CoPd, (0001) film, about 8 Å thick ({111} on the underlying cubic axes), with Pt for the outermost Pd by HSE (remark: doubtful: the run may have ended in a false, metastable or unconverged electronic or spin state) => vacuum work function 5.43 eV
MgNi₂Te₃ [P6₃22] by MACE-MPA-0 (machine-learned potential) => bulk elastic modulus 68 GPa
Ti₂Ni₃Cu₃ [R32] by HSE => DOS within ~0.4 eV of EF 0.322 states/eV per atom
SrLaCoH₆ [F4̄3m] by HSEsol (remark: doubtful) => largest on-site spin moment 1.417 μB
Mg₂CdZnSe₄ (112̄0) [P3m1], 4.2 Å thick film by GGA-PBEsol => surface formation energy 0.34 J/m^2
La₂Rh₂In (100) [P4/mbm], 7.6 Å thick film by r²SCAN => average nearest-neighbour interatomic distance 2.669 Å, slab thickness between the outermost nuclei 6.686 Å, minimum interatomic distance 2.595 Å
La6Sn2NO [Fm-3m], As substituting for N, 1 in 4 by rVV10 (remark: doubtful: it includes the strain energy of another functional's geometry) => substitutional energy 2.69 eV
Y₂CoS₂Te₂O₁₄ [P1̄] by r²SCAN => largest on-site spin moment 2.640 μB
HfV₂O₆ [C2/m] by MACE-MPA-0 (machine-learned potential) (remark: without LO-TO splitting) => top zone-centre optical mode 919 cm^-1
ordered Hf₀.₅Zr₀.₅Cr₂ [F4̄3m], point defect Mo_Cr, 1 in every 16 substituted by LDA => DOS within ~0.4 eV of EF 0.795 states/eV per atom
Pb₂HfRuO₆ (100) [I4/m], 5.6 Å thick film by HSEsol (remark: doubtful: the run may have ended in a false, metastable or unconverged electronic or spin state) => net spin moment 0.00 μB per atom
HfZr3Se4Te4 [Cm], Sb substituting for Te (site 4 of 4), 25% Sb by rMS-RPBEl => DOS within ~0.4 eV of EF 0.325 states/eV per atom
MnFe₂Ni (110) [P4mm], 3.4 Å thick film by r²SCAN (remark: doubtful: it includes the strain energy of another functional's geometry) => surface formation energy 1.56 J/m^2
La₂Ru₂Al [Immm] by HSE => calculated electronic band gap 0.00 eV
Na₂PtTe₂ [Cmc2₁], point defect P_Te (5-fold site), 1 in every 12 substituted by GGA-PBEsol => substitutional energy 1.01 eV
AuO [I41/a], (110) surface, 12.0 Å film by MS0 (remark: doubtful: it includes the strain energy of another functional's geometry) => surface formation energy 0.58 J/m^2
Ni₈In₂P [P4/mmm], point defect S_P, 1 in every 4 substituted by HSE => DOS within ~0.4 eV of EF 0.349 states/eV per atom
Zr8NO2 [P-3m1], (10-10) surface, 11.7 Å film by HSE (remark: doubtful: it includes the strain energy of another functional's geometry) => surface formation energy 1.60 J/m^2
Fe₄Pd₄Ni₅ [I4/m] by PET-OMat-S (machine-learned potential) => Voigt–Reuss–Hill shear modulus 61.72 GPa, VRH Young's modulus 165.1 GPa, elastic stiffness c11 234.6 GPa, elastic stiffness c12 128.2 GPa, elastic stiffness c13 149.3 GPa, elastic stiffness c33 201.2 GPa
RbTlLiMnH₆ [P3m1] by rev-vdW-DF2 => E_form -0.07 eV atom⁻¹
HfNbAg [P4/nmm], (100) surface, 8.5 Å film by GGA-PBEsol => surface formation energy 2.13 J/m^2
CaRhBi (010) [Pnma], 7.0 Å thick film by GGA-PBEsol => DOS within ~0.2 eV of EF 0.784 states/eV per atom
Cs₂HfCl₅I [I4mm] by PET-OMat-S+D3(BJ) (machine-learned potential) => Voigt–Reuss–Hill shear modulus 5.92 GPa, VRH Young's modulus 15.18 GPa, elastic stiffness c11 20.55 GPa, elastic stiffness c12 6.21 GPa, elastic stiffness c13 9.18 GPa, elastic stiffness c33 15.04 GPa
ε1-Cu₃Ge (100), 10.4 Å thick film by r²SCAN => surface formation energy 1.08 J/m^2